crystal	symmetry	case	theory	remark	result
NaCuAs	#194	-	PET-MAD-S 1.6 (machine-learned potential)	without LO-TO splitting	highest zone-center phonon frequency 270 cm⁻¹
ordered InP<sub>0.5</sub>As<sub>0.5</sub>	#115	(001) biaxial strain, ε = +1.5%	PBEsol	-	strain normal to the (001) plane -1.671 %